First-principles data

Crystal  Space group  System  Theory  Remark  Result
MnAl  Pm-3m  (110) in-plane biaxial strain of -0.8%  DFT-HSE06  -  net spin moment 1.84 Bohr magnetons per atom
KNaPb2Br6  R3  +2.4% uniaxial strain along [1-100]  DFT-r2SCAN  -  calculated smallest direct gap 3.220 eV
PbGaAlS4  P4/nbm  -  DFT-r2SCAN  -  lowest q = 0 optical phonon frequency ν_opt (minus sign if imaginary) 18.93 cm⁻¹
LiBaAlSb2  I-4m2  -  DFT-r2SCAN  -  mean κ_lat (T = 300 K) 1.897 W m-1 K-1; lattice thermal conductivity κ⊥ (normal to c) at 300 K 2.185 W m-1 K-1; c-axis component of the lattice thermal conductivity tensor at 300 K 1.321 W m-1 K-1; average κL at 300 K (isotopically pure) 1.926 W m-1 K-1
Pb5SnS5Te  P3m1  -3% biaxial strain in the (11-20) plane  r2SCAN+rVV10  -  lowest q = 0 optical phonon frequency ν_opt (minus sign if imaginary) 22.39 cm⁻¹
zinc-blende GaSb  -  (110) in-plane biaxial strain of -3%  PET-OMat-S+D3(BJ) (machine-learned potential)  -  strain energy per atom 17.14 meV/atom; average in-plane stress (σxx + σyy)/2 (tensile > 0) -3.180 GPa
AlInV2O8  C2/m  -  PET-OMAD-S+D3(BJ) (machine-learned potential)  -  arithmetic mean of the Voigt and Reuss shear moduli 50.93 GPa; Hill-averaged Young's modulus 129.5 GPa; highest phonon frequency at q = 0 for the cell used in the calculation 957.1 cm⁻¹; InVO4–AlVO4 mixing energy (Cmcm endmembers as reference) -0.921 meV/atom; Poisson's ratio from the Hill-averaged bulk and shear moduli 0.271; aggregate compressional wave velocity VP 6.119 km s⁻¹
Mo3CuAl4  P4/mmm  -  DFT-PBEsol  -  mean atomic volume 14.4 A^3/atom
YTlGeBr6  P312  -  DFT-r2SCAN  -  lattice constant a 7.260 Å; cell length c 7.136 Å; ρ 4.309 g/cc; ⟨dNN⟩ 2.862 Å
alpha-GeSe  Pnma  -1.5% biaxial strain in the (001) plane, other dimensions held  rVV10  -  lowest q = 0 optical phonon frequency ν_opt (minus sign if imaginary) 28.32 cm⁻¹
Mn3Ni  Pm-3m  -  DFT-PBEsol  doubtful; without LO-TO splitting  ω_max(Γ) 268 cm⁻¹
Cu2MnSnTeSe3  Cm  -  SevenNet-0 (machine-learned potential)  -  lowest q = 0 optical phonon frequency ν_opt (minus sign if imaginary) 42.52 cm⁻¹
SiGe  R3  -  DFT-r2SCAN  -  mean atomic volume 19.6 A^3/atom
ZnIn2SnSb4  I-42m  -  DFT-PBEsol  without LO-TO splitting  ω_max(Γ) 189 cm⁻¹
Ta2NbRu  Fm-3m  -  rev-vdW-DF2  -  mean atomic volume 16.6 A^3/atom
NbZr2CN2  Imm2  at the lattice parameters of HfZr2CN2  DFT-PBEsol  -  DOS within ~0.2 eV of EF 0.338 states/eV per atom; Drude ħω_p (rms average over x, y and z) 6.444 eV; orientationally averaged ρλ figure of merit 9.043 10⁻¹⁶ Ω m²
AuInTe2  R3m  -  MACE-MPA-0 (machine-learned potential)  without LO-TO splitting  ω_max(Γ) 168 cm⁻¹
Lu3TeS2  P-3m1  -  optB88-vdW  doubtful: it includes the strain energy of another functional's geometry  E_form -1.80 eV per atom
Al4NP2As  Amm2  -  DFT-PBEsol  without LO-TO splitting  ω_max(Γ) 552 cm⁻¹
ScNbSi  P4/nmm  -  WC  -  calculated energy band gap 0.00 eV
Sn2SiC  P3m1  -1% uniaxial deformation along [0001]  DFT-HSE06  -  mean atomic volume 21.1 A^3/atom
Li2LaBiTe4  P2/m  -  DFT-r2SCAN  -  ρ 5.836 g/cc; ⟨dNN⟩ 3.096 Å; lattice constant a 7.578 Å; unit cell dimension b 4.490 Å; cell length c 7.754 Å; conventional unit cell angle β 109.9 °
La2AuAg3  Pmm2  pressurized to 1 GPa  DFT-HSE06  -  lowest q = 0 optical phonon frequency ν_opt (minus sign if imaginary) 51.27 cm⁻¹
SO2  Aea2  -  r2SCAN+D3(BJ)  -  lowest q = 0 optical phonon frequency ν_opt (minus sign if imaginary) 66.98 cm⁻¹